Calculations on wz-AlN with a cation-site Gd concentration of 33.3% ((0001) film at +2% biaxial strain, one quasi-random Al32Gd16N48 cell, uniform polarization reversal through the layered hexagonal structure) with r2SCAN+rVV10 yield a ferroelectric polarization P_s along c, half of the total reversal 2P_s of 97.7 μC cm⁻², an average anion displacement relative to the cations of 1.042 angstrom and an effective anion charge averaged over the switching path of -3.04 e.
With a collision-limit estimate on r2SCAN-D4//PBE0-D3(BJ), we obtain for the gas-phase reaction [SnEt2]2 → 2 SnEt2 (remark: not checked against measurements) an upper-bound log10 k(p→∞) at 200 °C, with k in s⁻¹ of 4.3, an upper-bound log10 k(p→∞) at 300 °C, with k in s⁻¹ of 6.9 and an upper-bound log10 k(p→∞) at 400 °C, with k in s⁻¹ of 8.7.